Calculations on SnCSi2O8 (P3m1) with DFT (PBEsol) (remark: doubtful) yield a hole effective mass (harmonic mean over directions) of 2.437 m_e.